Simulation summary

Crystal  Symmetry  Functional  E(lowest collinear) − E(spin spiral) [meV per magnetic atom]  Magnitude of the spin-spiral wave vector q [° per nm]  Spin-spiral period length 2π/q [Å]  Departure from collinearity between the closest mutually rotated neighbouring moments in the spiral [deg]
rhombohedral FeInO$_{3}$  R3m  r²SCAN+U+rVV10  13.2  359  10  61